DFT results

- amorphous InGaZnO4 (cooled at 3 K/ps), Ga atom (bonded to 4 O at 1.81 to 1.90 Å), defect-free, quenched sample 4: LAK on r2SCAN geometries (remark: such values missed their lab check; a learned potential made the glass; the sign means little, as η is near 1) C_Q(⁷¹Ga) -25.2 MHz